Crystal; System; Functional; Remark; Infrared intensity (per cell, field normal to the surface) [km/mol]
α-cristobalite SiO2(101) with 4.9 single silanols per nm²; "band of the Mo-N stretch of N bonded to C and Mo (mixed with the rock of CH3 bonded to C; C-N stretch of N bonded to C and Mo; one mode per cell) at the reacting site after the step O-H* + Mo(NtBu)2(NMe2)2 → O-Mo(NtBu)2(NMe2)* + HNMe2, 1.6 nm² cell"; rev-vdW-DF2; "not checked against measurements; the product may have lower forms"; 5.3
bare Si(001) slab with the (2×1) reconstruction; "band of the skeletal bend at C bonded to four Si (mixed with the C-Si stretch of SiH3 bonded to C; one mode per cell) at the reacting site after the step SiH4(g) → SiH3* + H* (at the two atoms of one dimer (bare Si and bare C)), 2.4 nm² surface cell"; DFT (PBEsol); "not checked against measurements; the product may have lower forms"; 0.5